We ran r2SCAN on Cr₂B(112) surface (I4/mcm, tetragonal) (no spin) and found that its work function is 4.03 eV. In the lab, Cr2B (phase not stated) shows a work function of 2.58 eV (298 K).
When CrB-type GaLa (wavelength: 633, thickness: 10) is calculated with PBEsol, the mean absorption of a small sphere in water from 400 to 700 nm is 19.6 μm² per μm³, the mean absorption of a small sphere in water from 700 to 1350 nm is 5.2 μm² per μm³ and the mean ε2 of the transitions between bands from 800 to 2500 nm is 37.2.
When Ag₄Ca₂Sr (Immm, orthorhombic) is calculated with r2SCAN, the phonon-limited resistivity at 300 K along the best direction is 10.15 μΩ cm.
When Cr₂Ta₂C₃ (R3̄m, rhombohedral) is calculated with r2SCAN, the energy of formation is -0.37 eV per atom.
When Al₂V₃O (P4₁32, cubic) is calculated with r2SCAN (remark: the magnetic order is undecided), the net moment is 0.00 μB per atom.
When Ti₃Ni₃₄O₄₀ (I4/mmm, tetragonal) is calculated with r²SCAN+U, the density is 6.29 g/cm³ and the energy above competing phases is 33 meV/atom.
We ran r²SCAN+U with independent particles and r²SCAN+U's gap, at 589 nm on V₃SrO₇ (Pmmn, orthorhombic) (gap: own, wavelength: 589, thickness: 500) and found that its refractive index at 589 nm, if that lies below the direct gap is 2.17 and its birefringence at 589 nm, if that lies below the direct gap is 0.294.
We ran r²SCAN+rVV10 on SnBaSb₂(100) surface (I4/mcm, tetragonal) and found that its surface energy is 0.59 J/m².
When Zn₅Dy₄Ca (P4/mmm, tetragonal) is calculated with anisotropic Eliashberg theory in r²SCAN, the superconducting temperature by anisotropic Eliashberg theory in r2SCAN, with any correction for spin-orbit coupling is 1.8 K.
We ran r²SCAN+rVV10 on SiAsS (P-1) and found that its density is 3.22 g/cm³, its energy above competing phases is 67 meV/atom and its cohesive energy is 4.01 eV/atom.
When V₅C₂(100) surface (C2/c, monoclinic) is calculated with r2SCAN, the surface energy is 2.86 J/m².
We ran r2SCAN on the (10-12) surface of HoPt4B (P6/mmm) and found that its work function is 4.69 eV.